compound & symmetry & case & theory & remark & result & experimental value \\
\hline
NbTaAsP & Imm2, No. 44 & - & PW91 & doubtful: it includes the strain energy of another functional's geometry & formation enthalpy -0.81 eV per atom & - \\
YCl & P63mc, No. 186 & - & LDA & - & average volume per atom 24.0 Å^3/atom & - \\
CoHgBa2O4 & P4/mmm, No. 123 & - & PET-OMat-S (machine-learned potential) & - & average volume per atom 19.3 Å^3/atom & - \\
Mg4CdZnAs4 & Pm & - & GLLB-SC & - & hole effective mass (harmonic mean over directions) 0.398 m0 & - \\
MgTiO3 & Pm-3m & - & GW (G0W0 from PBE) & - & computed smallest direct gap 2.879 eV & MgTiO3 (R-3): band gap 3.7 eV (298 K) \\
ordered W0.5Mo0.5S2 & - & two-dimensional crystal, both in-plane lattice constants changed by +0.75% & HSE06@PBE & - & computed smallest direct gap 2.199 eV & - \\
SrC2N2S2 & C2/c, No. 15 & -3% (001) biaxial strain & PBEsol & - & hole effective mass (harmonic mean over directions) 1.779 m0; strain energy per atom 6.547 meV per atom; direction-averaged in-plane stress σip (positive for tension) -1.870 GPa & - \\
Al3Co & P4/mmm, No. 123 & - & PBE & - & lowest q = 0 optical phonon frequency ν_opt (minus sign if imaginary) 93.47 cm⁻¹ & - \\
ordered Ge0.75Si0.25 & R3m, No. 160 & shear strain of +2.4% between the [0001] and [11-20] directions & PBEsol & - & ⟨dNN⟩ 2.416 Å; smallest first-neighbour distance of germanium 2.405 Å; longest center-to-vertex distance in the Ge coordination polyhedron 2.463 Å & - \\
HfZr2CN2 & I4mm & +1.6% biaxial strain in the (001) plane & MACE-MPA-0 (machine-learned potential) & - & strain energy per atom 10.55 meV per atom; direction-averaged in-plane stress σip (positive for tension) 8.330 GPa & - \\
ReSr3H7 & P63/mmc, No. 194 & +3% strain along [0001], no Poisson relaxation & AM05 & - & hole effective mass (harmonic mean over directions) 2.329 m0 & - \\
HfO2 & P6222, No. 180 & - & PBE & - & formation enthalpy -3.34 eV per atom & HfO2 (monoclinic, P21/c): formation enthalpy -1144.7 kJ/mol, or -3.9547 eV/atom (298 K) \\
Co2CaCO & Fmmm, No. 69 & - & PET-OMat-S (machine-learned potential) & doubtful: it relaxed to a cell whose proportions differ from the given one's by over 8% & average volume per atom 14.2 Å^3/atom & - \\
ordered GaTe0.5Se0.5 & R3m, No. 160 & at 3 GPa & PBE+D3(BJ) & - & change in cell volume -7.625 % & - \\
Al4As3Sb & Pmm2 & - & PBE & doubtful & low-frequency dielectric constant 12.4 & - \\
Cu3Cr4LaO12 & Immm, No. 71 & - & PBE+U & - & a 7.434 Å; lattice constant b 7.450 Å; c-axis lattice parameter 7.453 Å & - \\
BiInSb4Se6Te3 & - & two-dimensional crystal, both in-plane lattice constants changed by +2.4% & HSE06@PBE & - & computed smallest direct gap 1.283 eV & - \\
ordered In0.8Ga0.2P & Imm2, No. 44 & under uniaxial strain of -2.4% in the [001] direction & HSE06@PBE & - & computed band gap Eg 1.38 eV & unstrained In0.8Ga0.2P (alloy, F-43m): band gap 1.54 eV (single crystal, 300 K, direct, absorption) \\
ordered Mg0.4Zn0.6S & R3m, No. 160 & +1.5% (0001) biaxial strain & PBE & - & computed smallest direct gap 2.292 eV & - \\
LiAsP3O10H & C2, No. 5 & - & PBEsol & - & electron effective mass 0.85 m0 & - \\
Rh3Ge2Se2 & R-3m, No. 166 & - & r²SCAN & - & volumetric mass density 8.513 g/cc; ⟨dNN⟩ 2.482 Å; a 5.572 Å; c-axis lattice parameter 13.32 Å; first-shell ⟨d⟩ at the Ge site 2.750 Å & - \\
Mo7Ti & P2/m, No. 10 & shear strain of +1.8% between the [100] and [010] directions & EAM (force field) & - & strain energy per atom 1.769 meV per atom; τ 1.987 GPa & - \\
K2SbNbO6 & P4/mmm, No. 123 & -1.6% (001) biaxial strain & PBEsol & - & a 3.923 Å; c-axis lattice parameter 7.984 Å; volumetric mass density 5.255 g/cc; ⟨dNN⟩ 2.130 Å; smallest first-neighbour distance of oxygen 1.961 Å; longest center-to-vertex distance in the O coordination polyhedron 2.001 Å & - \\
Ni6PtFe & P4/mmm, No. 123 & - & PBEsol & - & density of states N(E) averaged over approximately EF ± 0.2 eV 1.252 states/eV per atom; spin polarisation of the electronic states near the Fermi level -62.44 %; largest on-site spin moment 2.796 Bohr magnetons & - \\